When an O atom (bonded to 1 Ga and 2 Zn at 1.82 to 1.97 Å) (the lower in coupling of 2 such) in amorphous gallium zinc oxide with an atomic Ga:Zn ratio of 1:5 (defect-free, melt-quenched sample 4) is calculated with DFT (r2SCAN) (remark: such values missed their lab check; a learned potential made the glass), the electric quadrupole coupling constant C_Q of the O-17 nucleus is 4.04 MHz and the electric field gradient asymmetry parameter is 0.16.
When an O atom (bonded to 2 Ga and 1 Zn at 1.82 to 2.02 Å) in amorphous Ga-Zn oxide (Ga:Zn = 5:1) (defect-free, quenched sample 3) is calculated with DFT (r2SCAN) (remark: such values missed their lab check; a learned potential made the glass), the electric quadrupole coupling constant C_Q of the O-17 nucleus is 6.58 MHz and the electric field gradient asymmetry parameter is 0.39.
When an O atom (bonded to 3 In and 1 Ga; 3.88 Å from the defect) at interstitial H (charge -1; as a hydroxyl; nearest metals Ga at 2.3 Å, In at 2.4 Å, In at 2.5 Å, In at 2.7 Å and In at 2.8 Å) in amorphous indium gallium oxide with an atomic In:Ga ratio of 2:1 is calculated with LAK on r²SCAN geometries (remark: such values missed their lab check; a learned potential made the glass; it may ionize in a larger cell; metals trap two of the electrons, and in HSE06 such forms are almost never as stable as charge +1), the electric quadrupole coupling constant C_Q of the O-17 nucleus is 2.05 MHz.
When an O atom (bonded to 1 In and 3 Ga; 3.63 Å from the defect) at an O vacancy holding two H (charge 0; as two H on metals; the missing O was bonded to 2 In and 2 Ga; nearest metals Ga at 1.6 Å, Ga at 1.9 Å, In at 2.9 Å, In at 3.4 Å and In at 3.5 Å) in amorphous In-Ga-Zn oxide (In:Ga:Zn = 3:2:1) is calculated with DFT (r2SCAN) (remark: such values missed their lab check; a learned potential made the glass; includes a lasting rearrangement of the glass), the electric quadrupole coupling constant C_Q of the O-17 nucleus is 1.91 MHz and the electric field gradient asymmetry parameter is 0.78.
We ran HSE06 on r²SCAN geometries on an O atom (bonded to 2 In and 2 Ga; to 2 In and 1 Ga without the defect; 3.20 Å from the defect) at an O vacancy (charge 0; the missing O was bonded to 2 In and 2 Zn; nearest metals In at 1.9 Å, In at 1.9 Å, Zn at 2.2 Å, Zn at 2.3 Å and Ga at 3.4 Å) in melt-quenched amorphous InGaZnO₄ (quench rate 3 K/ps) (remark: such values missed their lab check; a learned potential made the glass; the sign means little, as η is near 1) and found that its electric quadrupole coupling constant C_Q of the O-17 nucleus is 3.12 MHz.
When an O atom (bonded to 3 Ga; 2.99 Å from the defect) (the higher in coupling of 2 such) at an O vacancy holding one H (charge +1; as H on metal; the missing O was bonded to 1 In and 2 Ga; nearest metals Ga at 2.0 Å, In at 2.1 Å, Ga at 3.0 Å, Ga at 3.1 Å and Ga at 3.6 Å) in amorphous In-Ga oxide (In:Ga = 1:5) is calculated with LAK on r²SCAN geometries (remark: such values missed their lab check; a learned potential made the glass), the electric quadrupole coupling constant C_Q of the O-17 nucleus is 5.89 MHz.
When an O atom (bonded to 2 In and 1 Zn; 2.89 Å from the defect) at an O vacancy holding one H (charge +1; as H on metal; the missing O was bonded to 2 Ga and 1 Zn; nearest metals Ga at 1.7 Å, Zn at 2.2 Å, Ga at 2.2 Å, Zn at 2.8 Å and Ga at 3.2 Å) in amorphous In-Ga-Zn oxide (In:Ga:Zn = 2:3:1) is calculated with LAK on r²SCAN geometries (remark: such values missed their lab check; a learned potential made the glass; includes a lasting rearrangement of the glass), the electric quadrupole coupling constant C_Q of the O-17 nucleus is 5.96 MHz.
We ran LAK on r²SCAN geometries on an O atom (bonded to 4 In; 3.11 Å from the defect) at interstitial H (charge -1; as H on metal; nearest metals In at 1.9 Å, In at 2.0 Å, In at 2.8 Å, In at 3.0 Å and In at 3.3 Å) in amorphous In2O3 (remark: such values missed their lab check; a learned potential made the glass; usually not the lowest form at this charge) and found that its electric quadrupole coupling constant C_Q of the O-17 nucleus is -2.07 MHz.
When an O atom (bonded to 3 In; 3.25 Å from the defect) at an O vacancy holding one H (charge -1; as H on metal; the missing O was bonded to 2 In and 1 Ga; nearest metals Ga at 1.6 Å, In at 1.7 Å, In at 2.4 Å, Zn at 3.3 Å and Zn at 3.7 Å) in amorphous indium gallium zinc oxide with an atomic ratio of In:Ga:Zn = 5:1:6 is calculated with LAK on r²SCAN geometries (remark: such values missed their lab check; a learned potential made the glass; it may ionize in a larger cell; metals trap two of the electrons, and in HSE06 such forms are almost never as stable as charge +1), the electric quadrupole coupling constant C_Q of the O-17 nucleus is 3.98 MHz.
When an O atom (bonded to 2 In, 1 Ga and 1 Zn; 2.78 Å from the defect) at an O vacancy holding one H (charge -1; as H on metal; the missing O was bonded to 1 Ga and 2 Zn; nearest metals Zn at 1.6 Å, Ga at 1.6 Å, Zn at 2.6 Å, Zn at 2.7 Å and Zn at 3.4 Å) in amorphous In-Ga-Zn oxide (In:Ga:Zn = 2:1:1) is calculated with HSE06 on r²SCAN geometries (remark: such values missed their lab check; a learned potential made the glass; it may ionize in a larger cell; metals trap two of the electrons, and in HSE06 such forms are almost never as stable as charge +1; the sign means little, as η is near 1), the electric quadrupole coupling constant C_Q of the O-17 nucleus is -3.84 MHz.
When an O atom (neighbours Zn at 1.95 Å (which has 3 O), Zn at 1.98 Å (4 O), Zn at 2.10 Å (3 O), In at 2.22 Å (6 O), Zn at 2.41 Å (4 O); 2.23 Å from the defect) at an O vacancy with one H 3.7 Å away (charge -1; as H on metal; the missing O was bonded to 4 Zn; the metals nearest to the vacant site are Zn at 1.3 Å, Zn at 1.7 Å, Zn at 1.7 Å, Zn at 2.8 Å and In at 3.3 Å) in amorphous indium zinc oxide with an atomic In:Zn ratio of 1:3 is calculated with DFT (r2SCAN) (remark: such values missed their lab check; a learned potential made the glass; it may ionize in a larger cell; metals trap two of the electrons, and in HSE06 such forms are almost never as stable as charge +1; includes a lasting rearrangement of the glass; the sign means little, as η is near 1), the electric quadrupole coupling constant C_Q of the O-17 nucleus is -1.96 MHz and the electric field gradient asymmetry parameter is 0.82.
When an O atom (bonded to 4 In at 2.10 to 2.34 Å) in amorphous In-Zn oxide (In:Zn = 5:1) (defect-free, quenched sample 6) is calculated with HSE06 on r²SCAN geometries (remark: such values missed their lab check; a learned potential made the glass), the electric quadrupole coupling constant C_Q of the O-17 nucleus is -2.23 MHz.
We ran HSE06 on r²SCAN geometries on an O atom (bonded to 4 Zn; 3.39 Å from the defect) at an O vacancy holding one H (charge +1; as H on metal; the missing O was bonded to 4 Zn; nearest metals Zn at 1.9 Å, Zn at 1.9 Å, Zn at 2.1 Å, Zn at 2.6 Å and Zn at 3.2 Å) in amorphous indium zinc oxide with an atomic In:Zn ratio of 1:5 (remark: such values missed their lab check; a learned potential made the glass) and found that its electric quadrupole coupling constant C_Q of the O-17 nucleus is -2.39 MHz.
We ran DFT (r2SCAN) on an O atom (bonded to 2 In and 1 Zn; to 3 In and 1 Zn without the defect; 3.19 Å from the defect) at an O vacancy holding one H (charge -1; as H on metal; the missing O was bonded to 4 Zn; nearest metals Zn at 1.6 Å, Zn at 1.6 Å, Zn at 1.8 Å, Zn at 2.1 Å and Zn at 3.3 Å) in amorphous indium zinc oxide with an atomic In:Zn ratio of 1:2 (remark: such values missed their lab check; a learned potential made the glass; it may ionize in a larger cell; metals trap two of the electrons, and in HSE06 such forms are almost never as stable as charge +1) and found that its electric quadrupole coupling constant C_Q of the O-17 nucleus is 2.78 MHz and its electric field gradient asymmetry parameter is 0.78.
We ran LAK on r²SCAN geometries on an O atom (bonded to 2 Ga and 1 Zn; 4.00 Å from the defect) at interstitial H (charge -1; as H on metal; nearest metals Ga at 1.5 Å, Zn at 2.1 Å, Ga at 2.7 Å, Zn at 2.9 Å and Ga at 3.1 Å) in amorphous gallium zinc oxide with an atomic Ga:Zn ratio of 1:1 (remark: such values missed their lab check; a learned potential made the glass; usually not the lowest form at this charge; includes a lasting rearrangement of the glass) and found that its electric quadrupole coupling constant C_Q of the O-17 nucleus is 5.10 MHz.
We ran LAK on r²SCAN geometries on an O atom (bonded to 3 In; 3.86 Å from the defect) at an O vacancy (charge +2; the missing O was bonded to 2 In and 2 Zn; nearest metals Zn at 2.1 Å, In at 2.2 Å, In at 2.4 Å, Zn at 3.1 Å and In at 3.8 Å) in amorphous indium gallium zinc oxide with an atomic ratio of In:Ga:Zn = 3:1:1 (remark: such values missed their lab check; a learned potential made the glass) and found that its electric quadrupole coupling constant C_Q of the O-17 nucleus is 3.68 MHz.
When an O atom (bonded to 1 In, 1 Ga and 1 Zn at 1.83 to 2.08 Å) in amorphous In-Ga-Zn oxide (In:Ga:Zn = 1:4:1) (defect-free, quenched sample 8) is calculated with HSE06 on r²SCAN geometries (remark: such values missed their lab check; a learned potential made the glass), the electric quadrupole coupling constant C_Q of the O-17 nucleus is 5.89 MHz.
We ran HSE06 on r²SCAN geometries on an O atom (bonded to 3 In and 1 Zn at 1.96 to 2.45 Å) in amorphous indium gallium zinc oxide with an atomic ratio of In:Ga:Zn = 2:1:2 (defect-free, melt-quenched sample 7) (remark: such values missed their lab check; a learned potential made the glass; the sign means little, as η is near 1) and found that its electric quadrupole coupling constant C_Q of the O-17 nucleus is -1.96 MHz.
When an O atom (bonded to 2 In and 2 Zn; 3.84 Å from the defect) at interstitial H (charge +1; as a hydroxyl; nearest metals Zn at 2.3 Å, Zn at 2.3 Å, Zn at 2.6 Å, In at 2.6 Å and In at 2.8 Å) in amorphous indium zinc oxide with an atomic In:Zn ratio of 1:1 is calculated with HSE06 on r²SCAN geometries (remark: such values missed their lab check; a learned potential made the glass), the electric quadrupole coupling constant C_Q of the O-17 nucleus is -2.18 MHz.
We ran LAK on r²SCAN geometries on an O atom (bonded to 2 Ga and 1 Zn; 2.99 Å from the defect) at an O vacancy (charge +2; the missing O was bonded to 1 Ga and 2 Zn; nearest metals Zn at 2.3 Å, Zn at 2.4 Å, Zn at 2.9 Å, Ga at 3.0 Å and Ga at 3.1 Å) in amorphous indium gallium zinc oxide with an atomic ratio of In:Ga:Zn = 1:3:6 (remark: such values missed their lab check; a learned potential made the glass; includes a lasting rearrangement of the glass) and found that its electric quadrupole coupling constant C_Q of the O-17 nucleus is 4.39 MHz.
We ran DFT (r2SCAN) on an O atom (bonded to 4 Zn; 2.92 Å from the defect) at interstitial H (charge -1; as a hydroxyl; nearest metals Zn at 2.3 Å, Zn at 2.5 Å, Zn at 2.5 Å, Zn at 2.6 Å and Ga at 2.9 Å) in amorphous indium gallium zinc oxide with an atomic ratio of In:Ga:Zn = 1:1:4 (remark: such values missed their lab check; a learned potential made the glass; it may ionize in a larger cell; metals trap two of the electrons, and in HSE06 such forms are almost never as stable as charge +1; includes a lasting rearrangement of the glass) and found that its electric quadrupole coupling constant C_Q of the O-17 nucleus is -1.86 MHz and its electric field gradient asymmetry parameter is 0.51.
When an O atom (bonded to 3 In and 1 Ga; 2.95 Å from the defect) at an O vacancy holding one H (charge +1; as H on metal; the missing O was bonded to 1 In and 2 Ga; nearest metals Ga at 1.9 Å, In at 2.3 Å, Ga at 2.5 Å, Ga at 2.8 Å and Ga at 3.5 Å) in amorphous In-Ga oxide (In:Ga = 1:2) is calculated with DFT (r2SCAN) (remark: such values missed their lab check; a learned potential made the glass), the electric quadrupole coupling constant C_Q of the O-17 nucleus is 1.53 MHz and the electric field gradient asymmetry parameter is 0.87.
We ran LAK on r²SCAN geometries on an O atom (bonded to 3 In and 1 Zn; 3.00 Å from the defect) at an O vacancy with one H 2.6 Å away (charge -1; as H on metal; the missing O was bonded to 3 In and 1 Zn; the metals nearest to the vacant site are In at 1.8 Å, Zn at 2.3 Å, In at 2.3 Å, In at 2.6 Å and Zn at 2.8 Å) in amorphous In-Ga-Zn oxide (In:Ga:Zn = 2:1:3) (remark: such values missed their lab check; a learned potential made the glass; it may ionize in a larger cell; metals trap two of the electrons, and in HSE06 such forms are almost never as stable as charge +1) and found that its electric quadrupole coupling constant C_Q of the O-17 nucleus is -2.48 MHz.
We ran LAK on r²SCAN geometries on an O atom (bonded to 1 In, 1 Ga and 2 Zn; 3.69 Å from the defect) at an O vacancy (charge 0; the missing O was bonded to 3 Ga; nearest metals Ga at 1.6 Å, Ga at 2.5 Å, Zn at 2.6 Å, Ga at 2.6 Å and Ga at 3.3 Å) in amorphous indium gallium zinc oxide with an atomic ratio of In:Ga:Zn = 1:3:2 (remark: such values missed their lab check; a learned potential made the glass) and found that its electric quadrupole coupling constant C_Q of the O-17 nucleus is 3.53 MHz.